* single H atom inserted into amorphous Ru₇₂B₂₈, in one cell, at the most stable site, with nearby atoms Ru 1.88, Ru 1.91, Ru 1.91, Ru 1.97, Ru 2.29 Å away: r2SCAN meta-GGA (remark: a learned potential made the glass) vibrational frequency of H in the fixed host (lowest of three modes) 661 cm⁻¹, vibrational frequency of H in the fixed host (middle of three modes) 773 cm⁻¹, vibrational frequency of H in the fixed host (highest of three modes) 907 cm⁻¹